Calculated properties

## anhydrite (CaSO4) (Cmcm), -1.6% uniaxial strain along [100]
rVV10 results
theoretical direct band gap: 6.517 eV